Computed values

Q: What does r²SCAN+rVV10 give for V18CuNi2P3 (vanadium copper nickel phosphide) (P3, trigonal) (remark: doubtful: it includes the strain energy of another functional's geometry)?
A: The ΔH_mix relative to V6NiP (P3) and V6CuP (P3) is -0.823 meV atom⁻¹.

Task: estimate the r²SCAN+rVV10 result for V18Cu2NiP3 (vanadium copper nickel phosphide) (P3, trigonal) (remark: doubtful: it includes the strain energy of another functional's geometry).
Answer: ΔH_mix relative to V6NiP (P3) and V6CuP (P3) 0.548 meV atom⁻¹